First-principles data

formula, space group, system, theory, remark, net magnetic moment [μB/atom], observed
L10 NiFe, P4/mmm, "(101) surface, 4.1 Å film", DFT (PBE), -, 1.82, -
B2 CoTi, -, -, r2SCAN meta-GGA, -, 0.45, -
(100) PdCo surface, "Pmmn, #59", film 7.9 angstroms in thickness, r2SCAN meta-GGA, -, 1.18, -
CrGaS2Br2, Pmm2, -, HSE06 hybrid DFT, -, 0.50, -
(001) Fe₂Mn surface, "Fmmm, #69", film 17.8 angstroms in thickness, DFT (PBEsol), -, 1.69, -
TiMnI₆, "R3, #146", -, DFT-LDA, -, 0.62, -
Cr₃InO₄Cl₄, "Pmm2, #25", "2D form, layer count 1", rVV10, -, 0.75, -
Ba2CuO3, -, "(001) film, about 13 Å thick (on the ordered crystal's own axes), with Sr for the outermost Ba", DFT (PBEsol), -, 0.02, -
Co₃SrBa₂O₆, "C2, #5", -, HSE06 hybrid DFT, -, 0.75, -
(001) lacunar spinel GaV₄S₈ surface, "F-43m, #216", film 14.4 angstroms in thickness, DFT (PBEsol), -, 0.27, -
(111) L12 Fe₃Ge surface, -, film 6.2 angstroms in thickness, DFT (PBE), -, 1.67, -
scandium monoantimonide (ScSb), -, "slab cut parallel to the (001) plane, thickness ≈ 12 Å, Gd substituted for the outermost Sc", DFT (PBE), -, 1.74, -
TaMnGe4, C2/m, -, DFT (PBEsol), -, 0.18, -
CoMgO₂, "Pmn2₁, #31", -, DFT (PBE), not the ground state, 0.75, -
(010) VTiO₄ surface, "Cmmm, #65", film 13.2 angstroms in thickness, PW91, -, 0.17, -
(010) NiFe₄ surface, "Fmmm, #69", film 8.0 angstroms in thickness, DFT (PBE), -, 2.27, -
Fe₂AsCl, "P4mm, #99", "2D form, number of layers: 2", DFT (PBEsol), -, 1.17, -
Au₄Mn, "I4/m, #87", -, DFT (PBEsol), -, 0.81, "saturation moment per atom = 0.83 μB (Ni4Mo type, extrapolated to 0 K)"
H₄MnO₂Br₂, "C2/m, #12", -, RPBE, -, 0.56, -
TiSi, -, "(100) film, about 13 Å thick, with Cu for the outermost Si", DFT (PBE), -, 0.10, -
Sn₂Co₄VTi, "P4/mmm, #123", -, DFT (PBEsol), doubtful: the smearing may have much effect on the result, 0.60, -
sodium ferrite (NaFeO₂), "R-3m, #166", "(11-20)-oriented surface, film 7.1 angstroms in thickness", DFT-LDA, doubtful, 0.48, -
hcp cobalt metal, "P6₃/mmc, #194", -, DFT (PBEsol), -, 1.58, saturation moment per atom = 1.72 μB (bulk)
Al₈PtCoRh₄Ru₂, "I4mm, #107", -, r2SCAN meta-GGA, -, 0.05, -